First-principles data

* ferroelectric o-phase (Pca21) Hf0.5Zr0.5O2 (001) layer between two grounded N-terminated TiN (111) contacts, 8 cation planes thick, ordered alloy, rock-salt TiN strained to fit the film, abrupt single-domain model, polarization counted from cubic fluorite, with 1 O removed for each outermost cation at its top interface, polarized toward the top interface, at the interface that the polarization points away from: r2SCAN+rVV10 (remark: not checked against measurements; an electrode reconstructed) areal density of contacts from the film's O to the electrode's Ti 8.8 per nm², shortest length of contacts from the film's O to the electrode's Ti 1.94 Å, mean length of contacts from the film's O to the electrode's Ti 2.19 Å, areal density of contacts from the film's Hf to the electrode's Ti 5.0 per nm², shortest length of contacts from the film's Hf to the electrode's Ti 3.23 Å, mean length of contacts from the film's Hf to the electrode's Ti 3.51 Å